{"formula": "fluorinated (001)-oriented m-HfO2 slab with 7.6 bridge-bonded F atoms per nm²", "case": "surface Hf atom (bonded to 4 O and 2 F, and to F of the adsorbate; 1.1 Å below the adsorbate-free surface's top heavy atom) beside intact adsorbed CF4, areal coverage of 0.95 per square nanometer", "xc": "PBEsol ΔSCF on r2SCAN+rVV10 geometries", "remark": "its lab check passed, but had no case like this; one of several forms of this termination; the surface is metastable, as it has a lower form; less sure for a transition metal in a compound", "Hf 4f7/2 relative binding energy (substrate line set to zero) [eV]": 0.23}
{"formula": "adsorbate-free W(110)", "case": "Cl atom (bonded to 3 W of the surface) of the adsorbed product of the step TiCl4 → TiCl3* + Cl*, areal coverage of 0.88 per square nanometer", "xc": "RPBE ΔSCF on r2SCAN+rVV10 geometries", "remark": "its lab check passed, but had no case like this; the product may have lower forms", "Cl 2p3/2 binding energy (referenced to the Fermi level, calibrated to one measured line) [eV]": 199.62}
{"formula": "monoclinic ZrO2", "sg": "P21/c", "case": "La on Zr's site next to Nb on Zr's site, charge -1, spin 1/2, about C1 symmetry, nucleus: Zr with 7 O at 2.06 to 2.27 Å, 3.4 Å from the atom with the most spin", "xc": "HSE06", "Voronoi atomic spin population ρ [electrons]": 0.007, "spin-up minus spin-down s occupation in the atom's PAW sphere [electrons]": 0.002, "d-orbital spin population in the atom's PAW sphere [electrons]": 0.005}
{"formula": "bixbyite indium(III) oxide", "case": "Si–Mg complex (Si_In–Mg_In), charge +1, spin 1/2, on the In site with 6 O at a mean 2.18 Å and the In site with 6 O at a mean 2.19 Å, about C1 symmetry, nucleus: In with 6 O at 2.13 to 2.34 Å, 2.13 Å from the atom with the most spin", "xc": "HSE06", "remark": "a lower, rearranged state exists", "CQ(¹¹⁵In) [MHz]": 73.6, "asymmetry parameter η": 0.62, "Voronoi atomic spin population ρ [electrons]": -0.009, "spin-up minus spin-down s occupation in the atom's PAW sphere [electrons]": -0.005, "Np↑ − Np↓ in the atom's PAW sphere [electrons]": -0.008, "d-orbital spin population in the atom's PAW sphere [electrons]": -0.001}
{"formula": "bulk SiGe (F-43m) in which 3.12% of the germanium sites are occupied by manganese (impurity density 7.3×10²⁰ cm⁻³)", "case": "ordered alloy supercell, periodic charge-neutral doping, pristine r2SCAN lattice constants, SOC not included", "xc": "r2SCAN", "remark": "not checked against measurements; its carriers are neither clearly free nor bound", "energy of the L valley above the CBM (undoped) [eV]": 0.421, "conduction valley shift (EL − Ec)_doped − (EL − Ec)_undoped [eV]": 0.059}
{"formula": "wet-etch step in which aqueous F⁻ breaks the Si-N bond of the SiCN cluster model SiF3-N(CH3)2", "case": "3 additional explicit water molecules, 1 M etchant, associative mechanism", "xc": "LC-ωPBE-D3(BJ)/SMD//B3LYP-D4", "remark": "this method missed its lab check; the change with temperature is unreliable; rough, as its top isn't a saddle; ωB97M-V's Si-N barriers are far below those from measured etch rates", "log10(k_Eyring/s⁻¹) per bond at 80 °C with 1 mol/L etchant": 5.1}
{"formula": "clean (100) surface of MgO following HBr adsorption to a coverage of 8.5 molecules/nm²", "case": "removal of one surface atom as H2O(g), 1.41 nm^2 surface supercell", "xc": "HSE06//r2SCAN+rVV10", "remark": "not checked against measurements; a rebuilt layer, which a real surface needn't reach; an upper bound", "E_removal (easiest site found, any ligands from the surface) [eV]": 2.49}
{"formula": "amorphous InGaZnO4 with a low mass density of 5.53 g cm⁻³", "case": "Zn atom (bonded to 5 O; 3.67 Å from the defect) at interstitial H (charge +1; as a hydroxyl; nearest metals Ga at 2.3 Å, Zn at 2.4 Å, Zn at 2.5 Å, Zn at 2.5 Å and Ga at 2.9 Å)", "xc": "r2SCAN", "remark": "not checked against measurements; a learned potential made the glass; without the cell's charged background, about 0.2 eV higher per unit of positive charge; with the core hole its sign may differ", "Zn 1s BE shift (initial state only) vs. mean Zn BE of the defect-free film [eV]": -0.13, "change in the atom's initial-state Zn 1s binding energy on introducing the defect [eV]": 0.16}